[r²SCAN on r²SCAN+rVV10 geometries] bare a-Al2O3 surface, surface O atom (bonded to 2 Al, and to O of the adsorbate; level with the adsorbate-free surface's top heavy atom) beside adsorbed atomic O, surface concentration Γ = 0.90 nm⁻² (remark: one small patch, and a learned potential made the glass; less sure, as electrons probably drifted into a level that the hole pulls down): Bader charge of O (with the core hole, counting its charge) = -0.54 e
[r²SCAN on r²SCAN+rVV10 geometries] dried amorphous SiO2 surface with strained, exposed Si and a free OH density of 1.4 nm⁻², O atom (in CHO2; bonded to C, and to Si of the surface) of reacted HCOOH (split into CHO2 (on Si) and H (on O)), surface concentration Γ = 0.69 nm⁻² (remark: one small patch, and a learned potential made the glass; the surface is metastable, as it has a lower form; other products may be lower): Bader charge of O (ground state) = -1.38 e, Bader charge of O (with the core hole, counting its charge) = -0.77 e, adsorbate's gain of Bader electrons with the core hole (which overstates the charge transfer) = 0.14
[r²SCAN on r²SCAN+rVV10 geometries] bixbyite-phase In2O3(111) after hydroxylation, with 3.4 OH/nm² in bridging positions, O atom (in ClMoO2; bonded to Mo, and to In of the surface; one of 2 alike) of the adsorbed product of the step O-H* + MoO2Cl2 → O-MoO2Cl* + HCl, surface concentration Γ = 0.56 nm⁻² (remark: the product may have lower forms): Bader charge of O (ground state) = -0.94 e
[r²SCAN on r²SCAN+rVV10 geometries] hydroxylated monoclinic HfO2(-111) surface (2.3 terminal OH/nm², 2.3 bridging OH/nm²), surface O atom (bonded to H and Hf, and to Hf of the adsorbate; donating an H bond to O; 0.3 Å above the adsorbate-free surface's top heavy atom) beside intact adsorbed HfCl4, surface concentration Γ = 0.76 nm⁻² (remark: partly dissociated, with a bond stretched by over 18%; at best metastable, as a reacted form is lower; a bond of the surface opens): Bader charge of O (ground state) = -1.32 e, Bader charge of O (with the core hole, counting its charge) = -0.82 e